Computed values

[rev-vdW-DF2] an adlayer of PhEt on Ru(10-15), 1.69 nm² cell, PhEt: ethylbenzene (remark: not checked against measurements; at best metastable in rev-vdW-DF2; a forced packing, past saturation): mean adsorption energy per adsorbate (negative if bound) (3.0 per nm²) = -1.51 eV
[optB88-vdW//rev-vdW-DF2] surface-bound AlCl on the (111) facet of platinum, 1.29 nm² of surface per periodic cell (remark: not checked against measurements; the surface itself rearranges; lies above a mixture of thinner and denser layers in rev-vdW-DF2): mean adsorption energy per adsorbate (negative if bound) (11.7 per nm²) = -2.88 eV